Calculated properties

Compound & Space group & System & Method & Solution energy of Ge on the Al site [eV] & Al-site substitutional solution enthalpy of Ge at solute saturation [eV] & Change in supercell volume on replacing one aluminum atom with germanium [Å3] \\
\hline
titanium aluminum carbide 312 & P6$_{3}$/mmc & dilute Ge impurity & r2SCAN meta-GGA & -1.27 & -0.07 & -1.9 \\